First-principles data

Task: estimate the DFT (r2SCAN) result for diffusion of the pair of substitutional Al and a vacancy on Si sites along the coincidence interface of tetragonal MoSi2(110) with Ti-terminated TiN(111) (matched at 4:9 surface cells, rotated by 0.1°, TiN strained by 0.9% and 0.6%) (remark: this method missed its lab check; an idealized interface).
Answer: point-defect segregation energy from bulk MoSi2 (negative if exothermic) -0.85 eV